Crystal  System  Theory  Remark  Isotropic ¹⁹F hyperfine coupling constant [MHz]  ¹⁹F dipolar hyperfine coupling T (A∥ = A_iso + 2T) [MHz]  ∫(ρ↑ − ρ↓) dV over the atom's Voronoi cell [electrons]
alpha-quartz SiO2  P_Si–F_i complex, charge +1, spin 1/2, about C1 symmetry, nucleus: F with 1 Si at 1.64 Å, part of the defect, 3.49 Å from the atom with the most spin  DD-PBE0 on HSE06 geometries  HSE06, which gave the structure, may spread the hole too far  -3.26  5.27  0.002